First-principles data

Task: estimate the r²SCAN shifted to the HSE06 gap result for tetragonal PrGdCu₂O₂Se₂ in P4mm.
Answer: refractive index at 589 nm (across c) 2.85 and refractive index at 589 nm (along c) 2.70

Task: estimate the r2SCAN result for monoclinic Sr₂CaTaO₆ in P2₁/c.
Answer: mean Bader charge (Sr) 1.63 e, mean Bader charge (Ca) 1.57 e, mean Bader charge (Ta) 2.99 e and mean Bader charge (O) -1.30 e